Simulation summary

With r²SCAN, we obtain for M'-type YTaO4 a strongest infrared line wavenumber of 656 1/cm, an integrated IR intensity (strongest peak) of 1081 km/mol, a total integrated IR intensity of 6026 km/mol and a highest LO frequency of the IR-active modes of 832 1/cm.
Calculations on BaMgS2 (Pnma, No. 62) with r2SCAN+rVV10 and r2SCAN yield a strongest infrared line wavenumber of 329 1/cm, an integrated IR intensity (strongest peak) of 355 km/mol, a total integrated IR intensity of 1554 km/mol and a highest LO frequency of the IR-active modes of 436 1/cm.